Simulation summary

formula	symmetry	system	method	remark	result
an NbOI2-type monolayer of TaOClBr (Cl and Br on alternate bridges, with the metals paired across Cl)	-	in a form with no polar shift, on the polar form's lattice	r2SCAN+rVV10	not checked against measurements; it has no polar well	total energy with respect to the polar structure 0.0 meV per 8-atom cell
amorphous In-Zn oxide (In:Zn = 5:1)	-	In atom (bonded to 5 O at 2.03 to 2.36 Å), defect-free, quenched sample 5	r2SCAN with semicore states	such values missed their lab check, which had only other elements; a learned potential made the glass	¹¹⁵In NMR quadrupolar coupling parameter C_Q -232 MHz
substitutional S on the Si site at the Si-terminated NiSi2(111)/Ta-terminated WC-type TaN(0001) coincidence interface	-	one solute per 0.88 nm² of interface, lattice-matched at 7:12 surface cells with a 10.9° twist, mismatch strain of -1% and -1% taken up by TaN	DFT-PBEsol	not checked against measurements; an idealized interface, with no sites tried inside the TaN	E_seg at the most stable segregation site, relative to a substitutional site in bulk NiSi2 (negative if bound) -1.25 eV
gaseous Ti(SiMe3)(OMe)3	-	name: trimethoxo(trimethylsilyl)titanium	B2GP-PLYP-D3(BJ)//ωB97X-D3(BJ)	not checked against measurements	VIE 7.45 eV; adiabatic ionisation potential (AIP) for forming the rearranged cation 5.44 eV; adiabatic electron affinity (EA_a) 0.37 eV; negative-ion vertical detachment energy 1.24 eV
hydroxylated (101) face of α-cristobalite SiO2 with 4.9 OH nm⁻² present as single silanols	-	band of the bend of OH bonded to La and Si (mixed with the bend of OH bonded to Si; Si-O stretch of OH bonded to Si; one mode per cell) at the reacting site before the step La-O-H* + HfCl4 → La-O-HfCl3* + HCl (earlier: LaCp3 binds at O-H and loses Cp as CpH, then H2O replaces the grafted group's Cp with OH, releasing CpH (twice)), lateral cell size 1.6 nm²	DFT-PBEsol	such values missed their lab check in r2SCAN+rVV10; other bonds also changed, which the equation doesn't show	ν̃_harm 930 1/cm
tetragonal copper dialuminide	I4/mcm, No. 140	randomly distributed F interstitials, 6.2 defects per 100 lattice sites, static lattice, directionally averaged	r2SCAN + Kubo-Greenwood on PBEsol geometries	not checked against measurements	ρ_res 22.2 μΩ-cm; residual resistivity per unit defect concentration 3.6 μΩ cm per % of sites
unmodified AlN (10-10) surface	-	ordered monolayer of the phosphonic acid C12H27O3P (R-PO(OH)2 → RPO3H* + H*, R = dodecyl, H* on a surface anion), packing density 3.24 molecules/nm², 1 per supercell	r2SCAN+rVV10 on rev-vdW-DF2 geometries	this kind of calculation missed its lab check; such changes were mostly too negative; protons moved, so the layer isn't quite the equation's product	Φ_coated − Φ_uncoated (step in E_vac at zero band bending) 0.74 eV
Cu(Me-amd) adsorbed on Al/Cu-terminated η2-CuAl(001) (axes b < c < a)	-	Me-amd: N,N'-dimethylacetamidinate	r2SCAN+rVV10//rev-vdW-DF2	the same calculation in rev-vdW-DF2 missed its lab check on binding energies	ΔG of adsorption at 200 °C and a pressure of 10 Pa, harmonic adsorbate model -3.34 eV; ΔG of adsorption at 300 °C and a pressure of 10 Pa, harmonic adsorbate model -3.02 eV; ΔG of adsorption at 400 °C and a pressure of 10 Pa, harmonic adsorbate model -2.70 eV